First-principles data

Formula, Space group, System, Method, Remark, Result
C6H6_ads on cobalt (0001), -, -, optB88-vdW//rev-vdW-DF2, the same calculation in rev-vdW-DF2 missed its lab check, adsorbate binding energy (negative = attractive) -1.41 eV; energy of formation from CH4(g) and H2(g) 4.87 eV
Ir(111) with a quarter monolayer of O adsorbed at fcc hollows in a (2×2) pattern, -, "C atom (bonded to 3 H and C; 2.7 Å above the adsorbate-free surface's top heavy atom) of intact adsorbed Ru(EtCp)2, coverage 0.98 per nm²", r2SCAN ΔSCF on r2SCAN+rVV10 geometries, "its lab check passed, but had no case like this; partly dissociated, with a bond stretched by over 18%; the hole is probably overscreened in this small cell", binding energy Eb of the carbon 1s level with respect to the Fermi energy after calibration to one experimental line 284.58 eV
the reaction SiH2F* → SiHF* + H* on Ru/Si-terminated CsCl-type RuSi(110), -, -, harmonic transition-state theory on RPBE//rev-vdW-DF2, -, log10 of the forward rate constant in s⁻¹ at 200 °C 7.8; log10 of the forward rate constant in s⁻¹ at 300 °C 8.9; log10 of the forward rate constant in s⁻¹ at 400 °C 9.6; log10 of the backward rate constant in site⁻¹ s⁻¹ at 300 °C and unit coverages 10.5
amorphous gallium zinc oxide (1:1 Ga:Zn) with one O replaced by N, -, "at an O site originally bonded to Ga at 1.91 Å, Zn at 1.98 Å, Zn at 2.00 Å, Zn at 2.02 Å", r²SCAN, "a learned potential made the glass; not checked against measurements, and a related check on crystals missed; the RPA puts such levels lower in energy; one site in one model", Ec − ε(-/+) 0.69 eV
amorphous InGaZnO4 (a-InGaZnO4), -, "Zn atom (neighbours O at 1.99, 2.01 and 2.01 Å; nearest metal Zn at 2.65 Å; 1.86 Å from the defect) with the most spin in its sphere at an O vacancy (charge +1; the missing O was bonded to 1 Ga and 3 Zn; nearest metals Zn at 1.8 Å, Zn at 1.9 Å, Zn at 2.6 Å, Ga at 3.0 Å and In at 3.4 Å)", r²SCAN, a learned potential made the glass; this form is never the stable one in HSE06, Ns↑ − Ns↓ in the atom's PAW sphere 0.079 electrons; p-electron spin moment of the atom within its PAW sphere 0.061 electrons; d-projected spin population within the atomic PAW sphere -0.004 electrons
protolytic elimination of CH4 from Ti(CH3)Cl3 + HCl to form TiCl4 in the gas phase, -, -, PBE0-D3(BJ)//ωB97X-D3(BJ), the same calculation in ωB97M-V missed its lab check on transition metals' reaction enthalpies, H(products) − H(reactants) at 298 K -156.7 kJ mol⁻¹
atomic O adsorbed on bare Ta(110), -, coverage 0.81 per nm², rev-vdW-DF2, the same calculation in r2SCAN+rVV10 missed its lab check, "electronic adsorption energy ΔE_ads, exothermic negative -8.14 eV; energy of adsorption from half an isolated O2 molecule -5.06 eV"
ZrAl intermetallic, Cmcm, "zirconium self-interstitial (Zr_i), having pushed one Al off its site", r2SCAN + dilute-defect thermodynamics, not checked against measurements; may depend on the cell's size, low-temperature effective formation energy at exact stoichiometry 3.65 eV
"Cl-covered Ru(0001) at a coverage of 1.3 Cl atoms/nm², starting from the clean surface", -, "reaction Cl(g) → Cl(surface), 0.76 nm² cell", r2SCAN+rVV10, this method missed its lab check, ΔEr averaged over coverage from 0 to this value -4.13 eV
single gas-phase pair of neutral Ti and Zn atoms, -, "lowest electronic state found, classical scattering by the repulsive part of the potential, by centre-of-mass energy", scalar-relativistic PBE0, not checked against measurements, transport cross-section σtr at E = 100 eV 3.44 Å²; transport cross-section σtr at E = 300 eV 2.03 Å²; transport cross-section σtr at E = 1000 eV 1.05 Å²; transport cross-section σtr at E = 3000 eV 0.543 Å²
interstitial H near the interface of Al2O3 on As-terminated In0.5Ga0.5As(001), -, "1.2 Å into the In0.5Ga0.5As from interface 2, the lower As-terminated (001) face of In0.5Ga0.5As against Al2O3, bonded to 1 As at charge +1, bonded to 1 As at charge -1", HSE06, one site in one model; shallow levels aren't counted, stable charge from the valence band maximum to the conduction band minimum of In0.5Ga0.5As 1 e
Mo/N-terminated β-Mo2N(001) with adsorbed Mo(NH)(PF3), -, -, rev-vdW-DF2, "some starts fell apart, so it may be short-lived", shortest Mo–N bond length between adsorbate and surface 2.03 Å; shortest bond from adsorbate Mo to surface Mo 2.54 Å; shortest F–Mo bond length between adsorbate and surface 2.27 Å; shortest P–Mo bond length between adsorbate and surface 3.00 Å; shortest N–Mo bond length between adsorbate and surface 2.19 Å; r(Mo–P) within the adsorbate 2.31 Å
"three-coordinated Si defect (2 × Si, 1 × O neighbors) near the interface of Si(001) with a SiO2/ZrO2 stack, SiO2 next to the Si", -, "0.5 Å into the Si from interface 4, the lower (001) face of Si against SiO2", TASK, one site in one model; one charge is only metastable; the same calculation in HSE06 failed its lab check, "ε(+1/0) − E_VBM, Si -0.17 eV"
gas-phase reaction InCl(NH2)2 → InCl(NH2) + NH2, -, -, a collision-limit estimate on ωB97M-V//PBE0-D3(BJ), not checked against measurements, "log10 k∞ (s⁻¹), upper bound, 200 °C -14.3; log10 k∞ (s⁻¹), upper bound, 300 °C -8.6; log10 k∞ (s⁻¹), upper bound, 400 °C -4.6"
amorphous In-Ga-Zn oxide (In:Ga:Zn = 2:2:1), -, "Ga atom (bonded to 4 O; 2.84 Å from the defect) at interstitial H (charge +1; as a hydroxyl; nearest metals Ga at 2.4 Å, Zn at 2.6 Å, In at 2.7 Å, Ga at 2.8 Å and In at 2.9 Å)", r²SCAN, "not checked against measurements; a learned potential made the glass; without the cell's charged background, about 0.2 eV higher per unit of positive charge; with the core hole its sign may differ", initial-state chemical shift of the Ga 1s binding energy from its mean in the defect-free film 0.46 eV; initial-state Ga 1s core-level binding energy shift relative to the same atom in the defect-free structure 0.01 eV
P21/c monoclinic phase of HfO2 with Sc dopants at 6.25% of cation sites and charge-neutralizing O vacancies at 1.56% of sites, -, "clamped to the polar phase's (111) plane at -3% biaxial strain, in its own lowest orientation, one quasi-random Hf30Sc2O63 cell", r2SCAN+rVV10, not checked against measurements; the monoclinic phase is strongly distorted, shortest pseudocubic lattice parameter 5.012 Å; intermediate edge length of the pseudocubic cell 5.134 Å; longest edge of the pseudocubic cell 5.299 Å
β-silicon nitride, -, "oxygen–silicon defect pair (ON–SiN), charge -2, on the N site with 3 Si at 1.73 to 1.74 Å, atom: N with 3 Si at 1.68 to 1.90 Å, 2.4 Å from the defect", r2SCAN ΔSCF, such values missed their lab check, "N 1s binding energy shift with respect to the corresponding site in the pristine bulk -1.75 eV; N 1s core-level shift with respect to the site-averaged pristine bulk value -1.65 eV; initial-state component of the nitrogen 1s XPS chemical shift, referenced to the same crystallographic site in the defect-free host -1.65 eV; final-state term of the N 1s CLS (referenced to the equivalent site in the defect-free bulk) -0.10 eV"
gas-phase EI fragmentation SnCl3(OAc) + e⁻ → [SnCl2(OAc)]⁺ + Cl + 2e⁻, -, -, PBE0-D3(BJ)//ωB97X-D3(BJ), not checked against measurements, thermodynamic threshold energy at 0 K 11.08 eV
P at a subsurface interstitial site of Al-terminated Al3Ta(110), -, "1.4 P atoms/nm², most stable site 2.15 to 5 Å deep", rev-vdW-DF2, "metastable, as a structure with a displaced host atom lies over 1 eV lower", largest host-lattice atomic displacement u_max 0.59 Å; energy cost of distorting the host lattice 3.20 eV
Ni2TiIn, Fm-3m, r2SCAN structure, PBEsol, the lattice has imaginary phonons at 295 K in one or more functionals, G/A (ballistic) across (001) 0.651 ×10¹⁵ S/m²; G/A (ballistic) across (110) 0.720 ×10¹⁵ S/m²; G/A (ballistic) across (111) 0.767 ×10¹⁵ S/m²
the gas-phase reaction SiCl(CH3)3 + Si(NH2)3 → Si(CH3)3 + SiCl(NH2)3, -, "second reactant: a molecular model of a K centre, which is a threefold Si with an unpaired electron; surface modeled: silicon nitride", ωB97X-D3(BJ), -, molar reaction entropy ΔrS at T = 298 K and p = 1 bar -3.2 J/(mol K); reaction zero-point energy change ΔE_ZPE 1.8 kJ mol⁻¹
amorphous Al2O3 with 7.2 OH per nm², -, "tetrakis(dimethylamido)molybdenum adsorbed on a full inhibitor layer of acetylacetone (enol) (bound by Hacac + OH* → C5H7O2* + H2O; 3.6 per nm²), less one molecule per cell,, 1.11 nm² cell", transition-state theory on r2SCAN+rVV10, not checked against measurements; one patch of a glass that a learned potential made; the slab has a lower form; with estimated vibrations, activation energy of non-dissociative desorption at 250 °C (Arrhenius) 0.65 eV; log10 of the pre-exponential factor for molecular desorption in s⁻¹ at 250 °C 18.6; decadic logarithm of the molecular desorption rate constant in s⁻¹ at 150 °C 10.9; decadic logarithm of the molecular desorption rate constant in s⁻¹ at 250 °C 12.4
Ni-terminated δ-Ni2Si(100) (axes b < a < c) with adsorbed cyclo[CH(SiCl3)CHCHCHCH], -, -, r2SCAN+rVV10//rev-vdW-DF2, the same calculation in rev-vdW-DF2 missed its lab check on binding energies, "ΔG_ads (harmonic approximation, 200 °C, 10 Pa) -0.98 eV; ΔG_ads (harmonic approximation, 300 °C, 10 Pa) -0.68 eV; ΔG_ads (harmonic approximation, 400 °C, 10 Pa) -0.38 eV"
F-modified TiN(100) (11.2 F nm⁻² added to the bare surface), -, "recoil ejection of F from the surface, kick along the outward normal to the F atom, which has 1 F-Ti bond to the surface and is outermost, 0.71 nm² cell at 0 K", r2SCAN molecular dynamics, not checked against measurements, estimated final outward KE of ejected F following a recoil of 6.43 eV 0.18 eV; estimated final outward KE of ejected F following a recoil of 8.104 eV 2.08 eV